Calculated properties

Task: estimate the HSE06 ΔSCF on r2SCAN+rVV10 geometries result for a surface O atom (bonded to H and 3 Y; 0.6 Å below the adsorbate-free surface's top heavy atom) beside reacted HCOOH (split into CHO2 (on Y) and H (on O)) on hydroxylated bixbyite Y2O3(111) substrate with 3.1 × 10¹⁴ bridging OH groups/cm² (coverage 0.52 per nm²) (remark: its lab check passed, but had no case like this; other products may be lower).
Answer: O 1s binding energy (referenced to the vacuum level of the adsorbate-free surface, calibrated to one measured line) 535.72 eV and EB(O 1s) − EB(substrate O 1s) 2.91 eV

Task: estimate the r2SCAN+rVV10 result for a surface C atom (bonded to H and 3 C; 0.1 Å above the adsorbate-free surface's top heavy atom) beside reacted SiH4 (split into SiH3 (on C) and H (on C)) on bare diamond(100), with symmetric dimers (2×1) (coverage 0.99 per nm²) (remark: other products may be lower).
Answer: d(C–H) 1.09 angstrom, shortest C–C bond length 1.53 angstrom and maximum C–C bond length 1.63 angstrom

Task: estimate the PBEsol on rescaled r2SCAN geometries result for a free-standing 1.12 nm thick (111) film of RuAl [Pm-3m] (13 atomic layers, both faces Al-terminated, with 6.5 F atoms/nm² adsorbed in an ordered layer on the top face, 300 K, current along [10-1]) (remark: not checked against measurements).
Answer: ballistic conductance per width G/W at -0.2 eV relative to the Fermi level 12.1 G₀/nm, ballistic conductance per width G/W at -0.1 eV relative to the Fermi level 11.5 G₀/nm, ballistic conductance per width G/W at +0.1 eV relative to the Fermi level 9.65 G₀/nm and ballistic conductance per width G/W at +0.2 eV relative to the Fermi level 8.28 G₀/nm

Q: What does harmonic transition-state theory on rev-vdW-DF2 give for the reaction HCOOH* → COOH* + H* on Ru(0001) precovered with 5.9 O per nm² (1.02 nm² cell) (remark: this method missed its lab check on clean surfaces' barriers; the barrier may be too high, as the path starts above the reactants' lowest state; any barrier to entering the layer is left out)?
A: The log10(reaction probability per collision from the gas) at 300 °C, site blocking by the layer ignored is -2.4.

Q: What does DFT (r2SCAN) give for an O atom (bonded to 3 In and 1 Zn; 2.73 Å from the defect) at an O vacancy holding one H (charge +1; as H on metal; the missing O was bonded to 2 In and 1 Zn; nearest metals In at 2.0 Å, Zn at 2.1 Å, In at 2.1 Å, Zn at 2.9 Å and Ga at 3.6 Å) in amorphous 2:1:2 indium-gallium-zinc oxide (remark: not checked against measurements; a learned potential made the glass; without the cell's charged background, about 0.2 eV higher per unit of positive charge; with the core hole its sign may differ)?
A: The initial-state ΔBE(O 1s) vs. the O mean in the defect-free film is 0.34 eV and the initial-state O 1s core-level binding energy shift relative to the same atom in the defect-free structure is 0.18 eV.

Q: What does hybrid DFT (HSE06) give for a Ta atom occupying an In lattice site (Ta_In) in zincblende InP (in its lowest form at each charge)?
A: The change in defect formation energy at -1.5% volumetric strain under hydrostatic deformation, charge state +2, Fermi level at the VBM is 5 meV, the change in defect formation energy at +1.5% volumetric strain under hydrostatic deformation, charge state +2, Fermi level at the VBM is -4 meV, the E_f(ε) − E_f(0) for charge state q = +2 with EF at the VBM, biaxial strain ε = -2% in the (001) plane, most favorable orientation is 139 meV, the E_f(ε) − E_f(0) for charge state q = +2 with EF at the VBM, biaxial strain ε = +2% in the (001) plane, most favorable orientation is 236 meV, the formation enthalpy change of the defect in charge state +2 with uniaxial loading along [110] to -1% strain, preferred orientation, Fermi energy at the valence-band edge is 102 meV and the formation enthalpy change of the defect in charge state +2 with uniaxial loading along [110] to +1% strain, preferred orientation, Fermi energy at the valence-band edge is 61 meV.

Task: estimate the ωB97X-D3(BJ) result for the gas-phase abstraction Si(CH3)3(N(CH3)2) + CF3 → Si(CH2)(CH3)2(N(CH3)2) + CHF3.
Answer: ΔS of reaction at 1 bar and 298 K 2.6 J/(mol K) and zero-point vibrational energy contribution to the heat of reaction -1.0 kJ/mol

Task: estimate the r2SCAN on r2SCAN+rVV10 geometries result for the reaction Si-H + H2 → Si-H + H2 of one molecule with one Si-H bond in amorphous Si46N32C26H28 (SiCN:H, [H] = 21 at.%) (at one 1.49 Å bond picked for a low transition state, with the attacked Si bonded to 1 H, 1 N and 2 C, and the leaving H to 1 Si) (remark: the same calculation in r2SCAN+rVV10 missed its lab check on reaction energies; the glass is a bond-switching model; this glass's gap and easiest reactions may be those of defects; an exchange, so it measures only a rearrangement of the glass).
Answer: reaction energy E_rxn (w.r.t. the isolated molecule and bare glass, by-product outgassed, negative if downhill) 0.00 eV

Q: What does HSE06 on r2SCAN+rVV10 geometries give for K/Ta co-substituted Sr5Ti4O13 (Ruddlesden-Popper phase, 1 K replacing Sr and 1 Ta replacing Ti in 2 f.u.) (lowest arrangement found, stress-free, space group C2) (remark: not checked against measurements)?
A: The calculated band-gap energy is 3.40 eV.

Task: estimate the hybrid DFT (HSE06) result for a pair made of a Ge atom occupying a Ga lattice site and a Fe atom occupying a Ga lattice site (Ge_Ga–Fe_Ga) in β-Ga2O3 (charge +1, spin 5/2, on the Ga site with 4 O at a mean 1.84 Å and the Ga site with 6 O at a mean 2.00 Å, about C1 symmetry, nucleus: O with 3 Ga at 1.85 to 2.09 Å and 1 Fe at 2.10 Å, 2.1 Å from the atom with the most spin).
Answer: smallest-magnitude principal value of the ¹⁷O hyperfine tensor -7.00 MHz, principal component of A(¹⁷O) with the second-largest magnitude -7.12 MHz, ¹⁷O HFC principal value Aii (greatest in magnitude) -14.9 MHz and core-polarization contribution to the ¹⁷O isotropic hyperfine coupling constant 1.89 MHz

Q: What does hybrid DFT (HSE06) give for a Mo atom occupying a Ti lattice site (Mo_Ti) in antiferrodistortive TiSrO3 (charge -1, spin 3/2, about C4h symmetry, nucleus: O with 1 Ti at 1.88 Å, 1 Mo at 2.02 Å and 4 Sr at 2.78 to 2.80 Å, 2.02 Å from the atom with the most spin, mean of 6 alike) (remark: some of the distortion may be the host's own)?
A: The p-orbital spin population in the atom's PAW sphere is -0.004 electrons.

Task: estimate the HSE06 on r2SCAN geometries result for Be on Ga's site at the threading edge (a-type) dislocation in GaN [P63mc] (Burgers vector 1/3⟨11-20⟩, line along [0001], glide plane (1-100), core structure: 5/7 ring, one defect per 10.4 Å of line) (remark: not checked against measurements).
Answer: most stable charge state at the dislocation core with the Fermi level 51% of the way up the gap 1 e, thermodynamically stable defect charge state in bulk, EF at 51% of the band gap above the VBM -1 e, charge transition level ε(+1/-1) at the dislocation core, relative to the bulk VBM 2.13 eV and ε(0/-1) − E_VBM in the bulk 0.39 eV

Task: estimate the r2SCAN on HSE06 geometries result for a Rh atom occupying a Zn lattice site (Rh_Zn) in wurtzite ZnO (charge 0, spin 3/2, about C3v symmetry, nucleus: O with 3 Zn at 1.96 Å and 1 Rh at 2.14 Å, 2.14 Å from the atom with the most spin).
Answer: CQ(¹⁷O) -0.29 MHz and local spin population from Voronoi analysis 0.144 electrons

Task: estimate the LDA on r2SCAN+rVV10 geometries result for a substrate-free HfO2 film with a thickness of 6 cation layers, cut parallel to the (111) plane of the polar Pca21 crystal (polar axis c, with 1 × (OH⁻ added on the positive face and H⁺ added on the negative face), doped with 2 Gd for Hf and 1 O vacancy per 45 Å² cell, dopants in the middle layers) (remark: not checked against measurements; the doped film is only metastable).
Answer: solution energy E_sol referenced to C-type Gd2O3 and monoclinic HfO2 0.165 eV per Gd

Task: estimate the RPBE result for an individual W adatom on Ti(0001) at +1.5% (tensile) in-plane biaxial strain (remark: not checked against measurements; functionals disagree on its spin).
Answer: lowest hopping diffusion barrier 0.156 eV and adatom–surface atom exchange barrier, Eex 0.781 eV

Q: What does rev-vdW-DF2 on r2SCAN+rVV10 geometries give for the reaction Zn-O + H2 → Zn-H + H-O of one molecule with one Zn-O bond in amorphous phase of Zn2SiO4 (mean over 3 typical bonds) (remark: barely checked against measurements; a learned potential made the glass; probably about 0.2 eV too low, to judge by coupled cluster on molecules; the search is unsure in glasses with a metal; reducing the cations instead may be far more favourable; at some sites a higher saddle may lie on the way)?
A: The relative TS energy ΔETS (w.r.t. the gas-phase reactant and guest-free glass) is 1.87 eV.

Task: estimate the rev-vdW-DF2 result for the reaction SiH3OC(CH3)(CHC(CH3)(O))* → SiH2OC(CH3)(CHC(CH3)(O))* + H* at the Ni/Si-terminated NiSi(010) surface, with lattice constants b < a < c (remark: not checked against measurements; a lower, chelated state may have been missed).
Answer: ΔE of reaction with adsorbates at infinite separation -0.67 eV

Q: What does DFT (PBEsol) give for yttrium-doped ZrO2, antipolar orthorhombic phase (Pbca), 12.5% of cation sites doped, 3.12% of oxygen sites vacant as compensation (clamped to the polar phase's (111) plane at 0% biaxial strain, in its own lowest orientation, one quasi-random Zr28Y4O62 cell) (remark: not checked against measurements)?
A: The minimum pseudocubic lattice parameter is 5.074 angstrom, the pseudocubic lattice parameter bpc, with apc ≤ bpc ≤ cpc is 5.139 angstrom and the longest pseudocubic lattice parameter is 5.242 angstrom.

Task: estimate the HSE06 ΔSCF on r2SCAN geometries result for a pair made of a La atom occupying a Zr lattice site and a C atom occupying an O lattice site (La_Zr–C_O) in baddeleyite (ZrO2) (charge -1, on the O site with 4 Zr at 2.15 to 2.27 Å, atom: O with 2 Zr at 1.99 to 2.10 Å and 1 La at 2.32 Å, 2.3 Å from the defect) (remark: such values missed their lab check).
Answer: O 1s core-level shift relative to the same site in the perfect crystal -0.63 eV and O 1s core-level binding energy shift relative to the average over O sites in the perfect crystal -0.88 eV

Task: estimate the TASK result for V_C near the SiO2/4H-SiC(1-100) interface (2.1 Å into the 4H-SiC from interface 2, at a site bonded to 4 Si) (remark: one site in one model; the defect moves or rebonds away from this site; the same calculation in HSE06 missed its lab check).
Answer: effective Hubbard correlation energy U of the defect at charge +1 0.53 eV and effective Hubbard correlation energy U of the defect at charge 0 0.57 eV

Q: What does r2SCAN + T-matrix and Boltzmann transport give for an Au atom occupying a Zn lattice site (Au_Zn) in GaInZnO4 [R3m, No. 160] (ordered model, charge +1, no free-carrier scattering, 1e20 defects/cm³) (remark: this method missed its lab check on dopants that give free carriers; the defect's scattering is probably a little low; the real, disordered material conducts heat much less well)?
A: The lattice thermal conductivity along the c axis at 300 K is 13.8 W m-1 K-1.

Task: estimate the LAK on r2SCAN geometries result for a Ga atom (bonded to 5 O; 1.98 Å from the defect) at an O vacancy (charge +2; the missing O was bonded to 2 In and 1 Ga; nearest metals Ga at 2.0 Å, In at 2.2 Å, In at 2.6 Å, In at 3.0 Å and Ga at 3.4 Å) in amorphous In-Ga oxide (In:Ga = 2:1) (remark: such values missed their lab check; a learned potential made the glass).
Answer: C_Q (e²qQ/h) of ⁷¹Ga -21.7 MHz

Task: estimate the ωB97M-V/SMD//B3LYP-D4 with 12 explicit outer waters and a learned potential's vibrations result for the aqueous conversion of [Ba(H2SiO4)(H2O)8] (capped square antiprismatic, singlet, ligand bound by 1 O, protonated at O ×2) to [Ba(H3SiO4)(OH)(H2O)6] (dodecahedral, singlet, ligand bound by 1 O, protonated at O ×3) (balanced by liquid water; ligand, in any protonation state: silicate) (remark: not checked against measurements; unsure by about 10 kJ/mol).
Answer: standard Gibbs energy change at 25 °C 7.0 kJ/mol

Task: estimate the r2SCAN ΔSCF on r2SCAN+rVV10 geometries result for a surface O atom (bonded to Ti, and to Ti of the adsorbate; 0.1 Å below the adsorbate-free surface's top heavy atom; one of 2 alike) beside the adsorbed product of the step (O)2Ti(OiPr)2* + H2O → (O)2Ti(OH)(OiPr)* + iPrOH (earlier: Ti(OiPr)4 binds at O-H and loses OiPr as iPrOH, then the grafted group loses OiPr as iPrOH to another O-H) on hydroxylated anatase TiO2(001), with 4.7 terminal OH per nm² (coverage 0.78 per nm²) (remark: its lab check passed, but had no case like this; the real surface's full reconstruction is left out; the product may have lower forms).
Answer: O 1s binding energy (referenced to the vacuum level of the adsorbate-free surface, calibrated to one measured line) 535.83 eV, EB(O 1s) − EB(substrate O 1s) 0.18 eV, initial-state part of BE(O 1s) − BE(substrate O 1s) -0.18 eV and O 1s final-state shift vs. the substrate line 0.36 eV

Q: What does LAK on r2SCAN geometries give for a Ga atom (bonded to 5 O; to 4 O without the defect; 3.61 Å from the defect) at interstitial H (charge -1; as H on metal; nearest metals In at 1.8 Å, In at 2.0 Å, Ga at 2.7 Å, Ga at 2.9 Å and Ga at 3.0 Å) in amorphous ternary oxide containing indium and gallium in a mole ratio of 1 to 2 (remark: such values missed their lab check; a learned potential made the glass; usually not the lowest form at this charge)?
A: The C_Q (e²qQ/h) of ⁷¹Ga is -9.7 MHz.

Task: estimate the DFT (r2SCAN) result for cleavage fracture on a (111) plane decorated with P_Ge substitutional defects in Ge [Fd-3m, No. 227] (1.79 P per nm² or 1 per 4 primitive cells of the plane, neutral cell, cut between atomic planes 2.46 Å apart) (remark: not checked against measurements; less certain, as the guest may lift the face's reconstruction).
Answer: segregation energy per P atom from the bulk to the relaxed fracture surface (negative for an embrittler) -1.30 eV, relative change in relaxed W_sep vs. the pure crystal -16.0 % and Griffith work of fracture after relaxation (both fracture surfaces together) 1.956 J m⁻²

Task: estimate the RPBE on r2SCAN+rVV10 geometries result for a shorted capacitor of polar (Pca21) Hf0.5Zr0.5O2 (001) between Mo(110) electrodes (8 cation planes thick, ordered alloy, bcc Mo strained to fit the film, abrupt single-domain model, polarization counted from cubic fluorite, with Hf in place of all the outermost cations at its top interface, polarized away from the top interface) (remark: the same calculation in HSE06 missed its lab check).
Answer: electron SBH at the interface on the tail side of the polarization vector 1.35 eV, Φn (P pointing toward the interface) 1.45 eV, hole Schottky barrier height with polarization pointing away from the interface 2.80 eV and hole injection barrier at the electrode to which the polarization points 2.70 eV

Q: What does vdW-DF2 give for SiHMe3 adsorbed on bare θ-TaN(0001), ending in Ta (coverage 1.12 per nm², intact) (remark: the surface is metastable, as it has a lower form; at best metastable, as a reacted form is lower in r2SCAN+rVV10)?
A: The shortest bond length between an H atom of the adsorbate and an Ta atom of the surface is 2.01 angstrom.

Task: estimate the hybrid DFT (HSE06) result for an Os atom occupying a Sn lattice site (Os_Sn) in cassiterite (SnO2) (net spin 1 μB at charge +3 and 0 μB at charge +2).
Answer: configuration coordinate displacement ΔQ for the +3/+2 transition 2.06 amu^½ Å and max. atomic displacement, +3/+2 0.08 angstrom

Q: What does DFT (PBEsol) give for diffusion of carbon along a Σ7 (321)[-111] symmetrical tilt grain boundary in face-centered cubic copper (remark: the same calculation in r2SCAN missed its lab check)?
A: The activation enthalpy of diffusion in the [-111] direction, including any defect formation enthalpy is 0.87 eV, the activation enthalpy of diffusion in the [1-45] direction, including any defect formation enthalpy is 0.87 eV, the change in diffusion activation energy from bulk to boundary (direction of lowest activation energy) is -0.33 eV and the lowest grain-boundary diffusion activation energy relative to bulk, including the segregation energy is -1.07 eV.

Q: What does RPBE//r2SCAN+rVV10 give for the etch step HF(g) → F (on 1 Ta) + H (on 1 OH) (HF splitting its H-F bond, starting over Ta and O) on amorphous Ta2O5 with a surface OH density of 4.7 nm⁻² (1.27 nm² cell) (remark: not checked against measurements; one patch of a glass that a learned potential made; the surface is metastable, as it has a lower form)?
A: The adsorption energy ΔE_ads of the unreacted species (more negative = more strongly bound) is -0.70 eV, the ΔE (separated reactants → product) is -0.16 eV and the ΔE of the same dissociation, separated reactants to lowest-energy product found, bonding not necessarily as in the equation is -0.86 eV.

Task: estimate the HSE06 on r2SCAN geometries result for an O atom (bonded to 2 In and 2 Ga; 3.06 Å from the defect) at interstitial H (charge +1; as a hydroxyl; nearest metals Ga at 2.4 Å, In at 2.6 Å, Ga at 2.7 Å, Ga at 3.1 Å and Ga at 3.2 Å) in amorphous In-Ga-Zn oxide (In:Ga:Zn = 3:2:1) (remark: such values missed their lab check; a learned potential made the glass; includes a lasting rearrangement of the glass).
Answer: ¹⁷O quadrupolar coupling constant C_Q 2.53 MHz